Simulation summary

## α-quartz SiO2(0001) surface with 9.7 geminal OH groups per nm², etch step (*O)Si(OH)3 + H3PO4(g) → *OH + Si(OH)3(OPO(OH)2)(g) (H3PO4 breaking the last Si-O back bond; once the site has reacted with 1 H2O), lateral cell size: 1.44 nm²
r2SCAN+rVV10 results
highest occupied level of the slab (before the step, relative to vacuum): -7.94 eV
lowest unoccupied level of the slab (before the step, relative to vacuum): -1.64 eV
change in the cell's outward dipole (at the transition state, from the surface before the step): 0.24 e Å

## Si(100)-(2×1), with one Cl on each dimer atom, etch step (*Si)2CCl2 + HCl(g) → (*Si)CHCl2 + *SiCl (HCl breaking the C-Si back bond; once the site has reacted with 1 Cl2; C in place of the reacting Si atom), 1.18 nm² cell
r2SCAN+rVV10 results
remark: includes the strain of a crowded layer; its k-points omit Γ, so the gap may be too wide
highest occupied level of the slab (before the step, relative to vacuum): -6.20 eV
lowest unoccupied level of the slab (before the step, relative to vacuum): -4.69 eV

## Si0.5Ge0.5(100)-(2×1), with one F on each dimer atom, etch step (*Si)SiF3 + HF(g) → *SiH + SiF4(g) (HF breaking the last Si-Si back bond; once the site has reacted with 2 F2), at the Si that starts bonded to F at 1.56, F at 1.58, F at 1.59 and Si at 2.34 Å, whose 2.34 Å bond breaks, 1.22 nm² cell
r2SCAN+rVV10 results
remark: its k-points omit Γ, so the gap may be too wide; one random arrangement of the alloy
highest occupied level of the slab (before the step, relative to vacuum): -7.15 eV
lowest unoccupied level of the slab (before the step, relative to vacuum): -5.51 eV

## β-phase Si3N4 (0001) surface functionalized with NH2 at 6.0 groups/nm² and NH at 6.0 groups/nm², etch step (*N)HfF3 + H2O(g) → *NH + HfF3(OH)(g) (H2O breaking the last Hf-N back bond; once the site has reacted with 2 HF; Hf in place of the reacting Si atom; the site also has a dative bond to *NH2), lateral cell size: 1.50 nm²
r2SCAN+rVV10 results
highest occupied level of the slab (before the step, relative to vacuum): -5.11 eV
lowest unoccupied level of the slab (before the step, relative to vacuum): -0.99 eV
highest occupied level of the slab (after the step, with any gaseous product gone, relative to vacuum): -4.28 eV
lowest unoccupied level of the slab (after the step, with any gaseous product gone, relative to vacuum): -0.55 eV